WSeS (space group #164) was studied in r2SCAN + SOC, where its valence-band spin-splitting energy equals 0.00 meV, its valence-band spin-splitting constant equals 0.00 eV Å, its SOC-induced conduction-band spin splitting equals 0.00 meV and its spin-splitting parameter α of the conduction band equals 0.00 eV Å. Cs₃K₂AuAs₂ (space group #166) was studied in r2SCAN + SOC, where its valence-band spin-splitting energy equals 0.00 meV, its valence-band spin-splitting constant equals 0.00 eV Å, its SOC-induced conduction-band spin splitting equals 0.00 meV and its spin-splitting parameter α of the conduction band equals 0.00 eV Å. La7ScAl8O24 (space group Pm-3m) was studied in r2SCAN + SOC, where its valence-band spin-splitting energy equals 0.00 meV, its valence-band spin-splitting constant equals 0.00 eV Å, its SOC-induced conduction-band spin splitting equals 0.00 meV and its spin-splitting parameter α of the conduction band equals 0.00 eV Å. Ca2HgCl6 (space group C2/m) was studied in r2SCAN + SOC, where its valence-band spin-splitting energy equals 0.00 meV, its valence-band spin-splitting constant equals 0.00 eV Å, its SOC-induced conduction-band spin splitting equals 0.00 meV and its spin-splitting parameter α of the conduction band equals 0.00 eV Å. La3As5O12 (space group I-43m) was studied in r2SCAN + SOC, where its valence-band spin-splitting energy equals 0.00 meV and its SOC-induced conduction-band spin splitting equals 0.00 meV. C₂₂H₁₀F₆ (space group #14) was studied in r2SCAN + SOC, where its valence-band spin-splitting energy equals 0.00 meV, its valence-band spin-splitting constant equals 0.00 eV Å, its SOC-induced conduction-band spin splitting equals 0.00 meV and its spin-splitting parameter α of the conduction band equals 0.00 eV Å. Within r2SCAN + SOC, CsTl5Br6 (space group C2/m) is found to have a valence-band spin-splitting energy of 0.00 meV, a valence-band spin-splitting constant of 0.00 eV Å, a SOC-induced conduction-band spin splitting of 0.00 meV and a spin-splitting parameter α of the conduction band of 0.00 eV Å. Within r2SCAN + SOC, KLu₂F₇ (space group #65) is found to have a valence-band spin-splitting energy of 0.00 meV, a valence-band spin-splitting constant of 0.00 eV Å, a SOC-induced conduction-band spin splitting of 0.00 meV and a spin-splitting parameter α of the conduction band of 0.00 eV Å. Within r2SCAN + SOC, CaLaAgF6 (space group P3) is found to have a valence-band spin-splitting energy of 0.00 meV and a SOC-induced conduction-band spin splitting of 0.00 meV. RbTlMgCl₆ (space group #149) was studied in r2SCAN + SOC, where its valence-band spin-splitting energy equals 5 meV and its SOC-induced conduction-band spin splitting equals 0.00 meV. Na3VO2S2 (space group Pbca) was studied in r2SCAN + SOC, where its valence-band spin-splitting energy equals 0.00 meV, its valence-band spin-splitting constant equals 0.00 eV Å, its SOC-induced conduction-band spin splitting equals 0.00 meV and its spin-splitting parameter α of the conduction band equals 0.00 eV Å. Rb2KAgO (space group P4/mmm) was studied in r2SCAN + SOC, where its valence-band spin-splitting energy equals 0.00 meV, its valence-band spin-splitting constant equals 0.00 eV Å, its SOC-induced conduction-band spin splitting equals 0.00 meV and its spin-splitting parameter α of the conduction band equals 0.00 eV Å. Within r2SCAN + SOC, C₁₆H₁₂N₄O₄Zn (space group #15) is found to have a valence-band spin-splitting energy of 0.00 meV, a valence-band spin-splitting constant of 0.00 eV Å, a SOC-induced conduction-band spin splitting of 0.00 meV and a spin-splitting parameter α of the conduction band of 0.00 eV Å. Within r2SCAN + SOC, ZrSn₂O₆ (space group #162) is found to have a valence-band spin-splitting energy of 0.00 meV, a valence-band spin-splitting constant of 0.00 eV Å, a SOC-induced conduction-band spin splitting of 0.00 meV and a spin-splitting parameter α of the conduction band of 0.00 eV Å. Cs₃Rb₂InCl₆ (space group #12) was studied in r2SCAN + SOC, where its valence-band spin-splitting energy equals 0.00 meV, its valence-band spin-splitting constant equals 0.00 eV Å, its SOC-induced conduction-band spin splitting equals 0.00 meV and its spin-splitting parameter α of the conduction band equals 0.00 eV Å. Within r2SCAN + SOC, AcBrCl2 (space group Pm) is found to have a valence-band spin-splitting energy of 5 meV, a valence-band spin-splitting constant of 0.14 eV Å and a SOC-induced conduction-band spin splitting of 0.00 meV. Bi₄V₂O₁₁ (space group #1) was studied in r2SCAN + SOC, where its valence-band spin-splitting energy equals 13 meV, its valence-band spin-splitting constant equals 0.15 eV Å and its SOC-induced conduction-band spin splitting equals 390 meV. Within r2SCAN + SOC, TaOBr3 (space group C2/m) is found to have a valence-band spin-splitting energy of 0.00 meV, a valence-band spin-splitting constant of 0.00 eV Å, a SOC-induced conduction-band spin splitting of 0.00 meV and a spin-splitting parameter α of the conduction band of 0.00 eV Å. C₂₄H₃₀Cl₂N₆Pd (space group #2) was studied in r2SCAN + SOC, where its valence-band spin-splitting energy equals 0.00 meV, its valence-band spin-splitting constant equals 0.00 eV Å, its SOC-induced conduction-band spin splitting equals 0.00 meV and its spin-splitting parameter α of the conduction band equals 0.00 eV Å. Tl₃InO₆ (space group #148) was studied in r2SCAN + SOC, where its valence-band spin-splitting energy equals 0.00 meV, its valence-band spin-splitting constant equals 0.00 eV Å, its SOC-induced conduction-band spin splitting equals 0.00 meV and its spin-splitting parameter α of the conduction band equals 0.00 eV Å. Within r2SCAN + SOC, Cs2KTaPo4 (space group I-42m) is found to have a valence-band spin-splitting energy of 4 meV, a valence-band spin-splitting constant of 0.16 eV Å, a SOC-induced conduction-band spin splitting of 5 meV and a spin-splitting parameter α of the conduction band of 0.18 eV Å. Within r2SCAN + SOC, Li₂BaSnSe₄ (space group #121) is found to have a valence-band spin-splitting energy of 0.00 meV, a valence-band spin-splitting constant of 0.11 eV Å and a SOC-induced conduction-band spin splitting of 0.00 meV. Within r2SCAN + SOC, Mg₂InPN₄ (space group #31) is found to have a valence-band spin-splitting energy of 0.00 meV and a SOC-induced conduction-band spin splitting of 0.00 meV. Ba₄SrTe₅ (space group #166) was studied in r2SCAN + SOC, where its valence-band spin-splitting energy equals 0.00 meV, its valence-band spin-splitting constant equals 0.00 eV Å, its SOC-induced conduction-band spin splitting equals 0.00 meV and its spin-splitting parameter α of the conduction band equals 0.00 eV Å. Na₃Ca₂TaO₆ (space group #12) was studied in r2SCAN + SOC, where its valence-band spin-splitting energy equals 0.00 meV, its valence-band spin-splitting constant equals 0.00 eV Å, its SOC-induced conduction-band spin splitting equals 0.00 meV and its spin-splitting parameter α of the conduction band equals 0.00 eV Å. TlScGa2Br6 (space group R3) was studied in r2SCAN + SOC, where its valence-band spin-splitting energy equals 0.00 meV, its valence-band spin-splitting constant equals 0.11 eV Å, its SOC-induced conduction-band spin splitting equals 21 meV and its spin-splitting parameter α of the conduction band equals 0.21 eV Å. CeMo₂O₈ (space group #164) was studied in r2SCAN + SOC, where its valence-band spin-splitting energy equals 0.00 meV, its valence-band spin-splitting constant equals 0.00 eV Å, its SOC-induced conduction-band spin splitting equals 0.00 meV and its spin-splitting parameter α of the conduction band equals 0.00 eV Å. Within r2SCAN + SOC, Na8GeP4 (space group Fd-3m) is found to have a valence-band spin-splitting energy of 0.00 meV, a valence-band spin-splitting constant of 0.00 eV Å, a SOC-induced conduction-band spin splitting of 0.00 meV and a spin-splitting parameter α of the conduction band of 0.00 eV Å. Within r2SCAN + SOC, FrRb₅F₆ (space group #12) is found to have a valence-band spin-splitting energy of 0.00 meV, a valence-band spin-splitting constant of 0.00 eV Å, a SOC-induced conduction-band spin splitting of 0.00 meV and a spin-splitting parameter α of the conduction band of 0.00 eV Å. Ag₂SiTeS₄ (space group #1) was studied in r2SCAN + SOC, where its valence-band spin-splitting energy equals 50 meV and its SOC-induced conduction-band spin splitting equals 250 meV. Within r2SCAN + SOC, SrSeO₃ (space group #14) is found to have a valence-band spin-splitting energy of 0.00 meV, a valence-band spin-splitting constant of 0.00 eV Å, a SOC-induced conduction-band spin splitting of 0.00 meV and a spin-splitting parameter α of the conduction band of 0.00 eV Å. Within r2SCAN + SOC, BaGaO(BO3) (space group Pccn) is found to have a valence-band spin-splitting energy of 0.00 meV, a valence-band spin-splitting constant of 0.00 eV Å, a SOC-induced conduction-band spin splitting of 0.00 meV and a spin-splitting parameter α of the conduction band of 0.00 eV Å.